Calculated properties

Formula, Space group, Case, Method, Remark, Result
Sc₂RuZn₂ (110) surface, I4/mmm, film thickness 9.1 Å, HISS, -, work function 4.09 eV
MgCdSeTe, R3m, -, DFT (PBEsol), -, elastic constant C13 28.49 GPa; elastic constant C33 65.67 GPa; elastic constant C44 11.69 GPa; Poisson's ratio (Hill average) 0.352; longitudinal speed of sound in a polycrystal 3.595 km/s; transverse speed of sound in a polycrystal 1.718 km/s
K₂BaThS₄, P2/m, "La incorporated on the Th sublattice (LaTh), substitution level 1/4", DFT (PBEsol), -, substitution energy 1.64 eV
Co2ZnSn4, R-3m, -, DFT (PBEsol), -, lowest optical phonon at the zone centre (negative if imaginary) 72.68 cm⁻¹
Ca₂HfZrSb₄, P2/m, "neutral Sb-on-Hf antisite defect (SbHf), 32-atom simulation cell, with respect to the elemental phases", hybrid DFT (HSE06), doubtful: it includes the strain energy of another functional's geometry, formation energy 2.40 eV
Mg4RhCu, I422, -, WC, doubtful: it includes the strain energy of another functional's geometry, formation energy -0.26 eV/atom
Mg2HgZnSe2S2, C2, -, HSEsol, -, energy of mixing from Mg2HgZnSe4 and Mg2HgZnS4 in the I-42m structure 3.657 meV/atom
TaNbNi (100) surface, Fddd, film thickness 5.0 Å, hybrid DFT (HSE06), -, density of states within about 0.2 eV of the Fermi level 0.808 states/eV per atom
Sr₂Fe₂OS₂F₂, I4/mmm, "neutral O vacancy (VO), 36-atom simulation cell", DFT (PBEsol), -, density of states within about 0.4 eV of the Fermi level 0.404 states/eV per atom; spin polarisation near the Fermi level -31.92 %; largest spin moment on one atom 3.053 μB
IrNi₃Cu₂, P3̄m1, -, DFT (PBEsol), -, formation energy 0.05 eV/atom
MoReSn₂S₈, P6̄m2, "W incorporated on the Mo sublattice (WMo), substitution level 1/4", rVV10, -, density of states within about 0.4 eV of the Fermi level 0.267 states/eV per atom
Cs₂NaFeCl₆, I4/mmm, "Br incorporated on the Cl sublattice (BrCl), substitution level 1/18", DFT (PBEsol), -, substitution energy 0.38 eV
YHf₂Ni₉, C2/m, "neutral Hf-on-Ni antisite defect (HfNi) (site 3 of 3), 36-atom simulation cell", hybrid DFT (HSE06), -, density of states within about 0.4 eV of the Fermi level 0.472 states/eV per atom
Zr₆C₃N₂, C2/m, -, OFR2, -, density of states within about 0.4 eV of the Fermi level 0.306 states/eV per atom
Mg₄In₃Ga₂, -, "(110) surface slab, ≈8-Å-thick layer, indices in the ordered crystal's lattice basis", MS1, -, density of states within about 0.2 eV of the Fermi level 0.394 states/eV per atom
ZnCo3Te4O12, P-1, -, hybrid DFT (HSE06), not the ground state, formation energy -1.17 eV/atom